crystal & method & remark & result \\
\hline
Sc2Te3 (001) grown on Pb2ZrTiO6 (100) [perovskite (110)] & r2SCAN+rVV10 & - & ideal work of separation (W_sep) 1.12 J/m2; interfacial dipole shift 1.89 eV \\
P42/m La2Pd2O5(111) on I-42d SiO2(100) & r2SCAN+rVV10 & - & ideal work of separation (W_sep) 1.48 J/m2; interfacial dipole shift -1.43 eV \\
hexagonal CdS (0001)A grown on PbS (111) & r2SCAN+rVV10 & - & ideal work of separation (W_sep) 0.64 J/m2; shortest interatomic distance across the interface 2.57 Å; interfacial dipole shift 0.60 eV \\
CaNb2O4 (100) grown on GaAs (110) & r2SCAN+rVV10 & - & ideal work of separation (W_sep) 0.79 J/m2; interfacial dipole shift -0.45 eV \\
hexagonal GaN (0001)A grown on WS2 (0001) & r2SCAN+rVV10 & - & ideal work of separation (W_sep) 0.66 J/m2; shortest interatomic distance across the interface 2.65 Å; interfacial dipole shift -0.22 eV \\
Pd2Si (10-10) grown on TiN (100) & r2SCAN+rVV10 & - & ideal work of separation (W_sep) 1.74 J/m2; shortest interatomic distance across the interface 2.25 Å; interfacial contact potential 1.91 eV \\
AlSb (110) grown on SiO2 (100) [I-42d] & r2SCAN+rVV10 & - & ideal work of separation (W_sep) 0.71 J/m2; interfacial dipole shift -0.69 eV \\
Sc(0001) on SiO2(111) (α-cristobalite structure) & r2SCAN+rVV10 & this method failed its lab check & separation work 1.75 J/m2; work of adhesion Wad (at most 2γ_metal) 1.75 J/m2; Young contact angle θY 82 ° \\
SiO2 (001) [P4_12_12] grown on LaP (100) & r2SCAN+rVV10 & - & ideal work of separation (W_sep) 1.13 J/m2; interfacial dipole shift 3.15 eV \\
NiS (10-11) grown on Nb2O5 (100) & r2SCAN+rVV10 & this method failed a lab check: work of separation & ideal work of separation (W_sep) 0.64 J/m2 \\
MnPt (001) grown on NiTe2 (0001) & r2SCAN+rVV10 & - & ideal work of separation (W_sep) 1.90 J/m2 \\
CaAgAs (10-10) grown on hexagonal CdS (0001)A & r2SCAN+rVV10 & - & ideal work of separation (W_sep) 1.30 J/m2; shortest interatomic distance across the interface 2.79 Å; interfacial dipole shift -1.30 eV \\
La2Hf2O7 (110) grown on BiAlO3 (11-20) & r2SCAN+rVV10 & - & ideal work of separation (W_sep) 1.00 J/m2; interfacial dipole shift 0.59 eV \\
Fd-3m YIr2(111) on P42/mnm MgF2(101) & r2SCAN+rVV10 & this method failed a lab check: work of separation & ideal work of separation (W_sep) 0.98 J/m2 \\
NbSe3 (001) grown on rhombohedral InSe (0001) & r2SCAN+rVV10 & this method failed a lab check: work of separation & ideal work of separation (W_sep) 0.26 J/m2 \\
HfGe2 (001) grown on trigonal GeO2 (10-10) & r2SCAN+rVV10 & this method failed a lab check: work of separation & ideal work of separation (W_sep) 1.07 J/m2 \\
Pbcn Rh2S3(001) on Ia-3d Y3Al5O12(110) & r2SCAN+rVV10 & - & ideal work of separation (W_sep) 0.95 J/m2; interfacial dipole shift 0.12 eV \\
Ir4Si5 (001) grown on NbP (001) & r2SCAN+rVV10 & the work of separation and contact potential missed their lab checks & ideal work of separation (W_sep) 2.63 J/m2; interfacial contact potential 0.11 eV \\
trigonal SiO2 (10-10) grown on AlInN2 (010) [wurtzite (10-10)] & r2SCAN+rVV10 & - & ideal work of separation (W_sep) 2.37 J/m2; interfacial dipole shift 0.58 eV \\
P3221 SiO2(01-11) on I23 Bi12GeO20(100) & r2SCAN+rVV10 & - & ideal work of separation (W_sep) 1.36 J/m2; interfacial dipole shift 2.17 eV \\
AgGaSe2 (101) grown on MgGeP2 (101), coincidence cell 2 & r2SCAN+rVV10 & - & ideal work of adhesion 0.88 J/m2; potential step due to the interface dipole 0.52 eV \\
Cmcm YBO3(100) on I-42m Ag2ZnSnS4(103) & r2SCAN+rVV10 & - & ideal work of separation (W_sep) 0.94 J/m2; interfacial dipole shift -1.13 eV \\
InSe (0001) [P6_3/mmc] grown on cubic C (110) & r2SCAN+rVV10 & - & ideal work of separation (W_sep) 0.34 J/m2; interfacial dipole shift 0.04 eV \\
Pd2Si (10-10) grown on BeF2 (10-11) & r2SCAN+rVV10 & this method failed a lab check: work of separation & ideal work of separation (W_sep) 0.53 J/m2 \\
CdAs2 (110) grown on CuBSe2 (110) & r2SCAN+rVV10 & - & ideal work of separation (W_sep) 0.37 J/m2 \\
Ag(111) on TiO2(100) (rutile structure) & r2SCAN+rVV10 & this method failed a lab check: a work of adhesion's change between two substrates & separation work 0.59 J/m2; work of adhesion Wad (at most 2γ_metal) 0.59 J/m2; Young contact angle θY 120 ° \\
Bi2MoO6 (120) grown on trigonal SiO2 (10-10) & r2SCAN+rVV10 & - & ideal work of separation (W_sep) 1.61 J/m2; interfacial dipole shift -0.52 eV \\
Te (10-10) grown on trigonal GeO2 (10-11) & r2SCAN+rVV10 & - & ideal work of separation (W_sep) 0.21 J/m2; shortest interatomic distance across the interface 3.19 Å; interfacial dipole shift -0.14 eV \\
I41md NbAs(001) on I4/mmm Ca4Bi2O(001) & r2SCAN+rVV10 & this method failed a lab check: work of separation & ideal work of separation (W_sep) 0.80 J/m2 \\
Sr2Ru3O10 (110) grown on Ba3P4 (100) & r2SCAN+rVV10 & this method failed a lab check: work of separation & ideal work of separation (W_sep) 3.13 J/m2 \\
CuRhO2 (10-14) grown on BaS3 (100) & r2SCAN+rVV10 & - & ideal work of separation (W_sep) 1.50 J/m2; interfacial dipole shift 1.73 eV \\
TaP (001) grown on monoclinic HfO2 (11-1) & r2SCAN+rVV10 & this method failed a lab check: work of separation & ideal work of separation (W_sep) 0.74 J/m2 \\